DFT results

r2SCAN predicts that MgNZr3 [Pm-3m] has a ⟨V_Bader⟩(Mg) of 6.7 Å³, a ⟨V_Bader⟩(Zr) of 23.9 Å³ and a ⟨V_Bader⟩(N) of 13.9 Å³.
r2SCAN predicts that LaMg4Pt2Sr [Amm2] has a hyperbolic bandwidth of 0.00 eV and a mean imaginary part of the interband dielectric function from 800 to 2500 nm of 39.
r2SCAN gives SrYIO6 [P-31c] an in-plane electron effective mass m*ab of 0.68 m0 and an electron effective mass along the c axis of 0.93 m0.
r²SCAN shifted to the HSE06 gap predicts that Re3S6Tl2 [C2/c] has a nb(589 nm) of 3.72, a n(589 nm) at 11° from the a axis of 3.74 and a principal refractive index at 589 nm (axis inclined 11° to c) of 3.82.
r²SCAN+rVV10 gives niobium ditelluride (NbTe2) [R3m] (remark: metallic, and in good metals electrons carry most of the heat) a Pugh's ratio B/G of 1.49, a compressional wave velocity of 3.06 km/s, a transverse wave speed cT of 1.82 km/s, a mean sound velocity vm of 2.02 km/s, a Debye temperature TD of 199 K and an amorphous limit of the lattice thermal conductivity of 0.41 W/mK.
r2SCAN predicts that Y2ScAgC [P4/mmm] has a plasma energy ħω_p of 2.73 eV, a vF,rms of 3.10 ×10⁵ m/s, a product of resistivity and mean free path of 22.5 ×10⁻¹⁶ Ω m², a plasma frequency along the direction where it is lowest of 2.39 eV, a largest intraband plasma frequency of 3.31 eV and a ρ × λ (best axis) of 16.9 ×10⁻¹⁶ Ω m².
r2SCAN predicts that Zr2Mn3Fe [C2] has a number of 4d electrons per zirconium atom in filled states of 3.2, a DOS-weighted average of E − EF over occupied Zr 4d states of -1.75 eV, a number of 3d electrons per manganese atom in filled states of 5.7, a DOS-weighted average of E − EF over occupied Mn 3d states of -2.60 eV, a number of 3d electrons per iron atom in filled states of 6.7 and a DOS-weighted average of E − EF over occupied Fe 3d states of -2.34 eV.
r2SCAN predicts that FeMgSc2 [P4/mmm] has a density of electronic states at εF of 0.77 per eV per atom.
HSE06 gives K2NaAsCl6 [R-3] a computed energy gap of 4.17 eV.
r2SCAN gives AsSeY [P4/nmm] an interband part of Im ε(ω) at a photon energy of 3 eV of 4.6 and an interband part of Im ε(ω) at a photon energy of 5 eV of 9.3.
r2SCAN predicts that CaScAlSiO6 [C2] has an electron density-of-states effective mass of 6.3 m0, a CB effective density of states at room temperature of 4e+20 per cm³, an energy offset of the second conduction band from the first of 0.07 eV, a mh of 13 m0, an effective hole mass for density of states calculations of 11 m0 and a valence band effective density of states Nv at room temperature of 9.5e+20 per cm³.
r²SCAN+rVV10 predicts that Bi2S4Sn [C2/m] has a number of 3p electrons per sulfur atom in filled states of 4.7 and a band center ε_3p − E_VBM of occupied S states of -3.08 eV.